Calculated properties

Formula, Functional, Remark, Result
Tc3Ru on amorphous HfO2, r2SCAN meta-GGA, a learned potential made the glass; this method failed a lab check: effective work function on HfO₂, effective work function 4.168 eV
Ni3In deposited on a-SiO2, r2SCAN meta-GGA, a learned potential made the glass, effective work function 4.056 eV; electrode work function (WF) after interface cleavage 4.257 eV; unrelaxed interfacial separation energy per unit area 0.165 J m⁻²
Mo3Ta deposited on a-ZrO2, r2SCAN meta-GGA, a learned potential made the glass; this method failed a lab check: effective work function on HfO₂, effective work function 4.011 eV
FePb deposited on a-Al2O3, r2SCAN meta-GGA, a learned potential made the glass; this method failed a lab check: effective work function on HfO₂, effective work function 4.232 eV
"crystalline Re deposited on a-HfSiO4, interfacial oxygen 4.5 nm⁻²", r2SCAN meta-GGA, a learned potential made the glass; this method failed its lab check, effective work function 4.932 eV
"crystalline HfMoN2 deposited on a-ZrO2, interfacial oxygen 7 nm⁻²", r2SCAN meta-GGA, a learned potential made the glass; this method failed its lab check, effective work function 4.886 eV
crystalline TiW on amorphous HfO2 with 4.5 O/nm² between them, r2SCAN meta-GGA, a learned potential made the glass; this method failed its lab check, effective work function 3.684 eV
"largely disordered TlZn deposited on a-ZrO2, interfacial oxygen 2 nm⁻²", r2SCAN meta-GGA, a learned potential made the glass; this method failed its lab check, effective work function 4.346 eV
CrW deposited on a-ZrO2, r2SCAN meta-GGA, a learned potential made the glass; this method failed a lab check: effective work function on HfO₂, effective work function 4.113 eV
crystalline TaTi on amorphous Al2O3 with 2 O/nm² between them, r2SCAN meta-GGA, a learned potential made the glass; this method failed its lab check, effective work function 3.821 eV
"crystalline Hf3Nb deposited on a-ZrO2, interfacial oxygen 2 nm⁻²", r2SCAN meta-GGA, a learned potential made the glass; this method failed its lab check, effective work function 3.579 eV
crystalline Hf3VN4 on amorphous Al2O3, r2SCAN meta-GGA, a learned potential made the glass; this method failed its lab check, effective work function 4.924 eV
crystalline Mo3WN4 deposited on a-ZrO2, r2SCAN meta-GGA, a learned potential made the glass; this method failed its lab check, effective work function 4.466 eV
"crystalline Tc deposited on a-ZrO2, interfacial oxygen 4.5 nm⁻²", r2SCAN meta-GGA, a learned potential made the glass; this method failed its lab check, effective work function 4.510 eV
"crystalline Ni3Ta deposited on a-HfO2, interfacial oxygen 7 nm⁻²", r2SCAN meta-GGA, a learned potential made the glass; this method failed its lab check, effective work function 4.624 eV
"crystalline IrTa deposited on a-Al2O3, interfacial oxygen 4.5 nm⁻²", r2SCAN meta-GGA, a learned potential made the glass; this method failed its lab check, effective work function 4.957 eV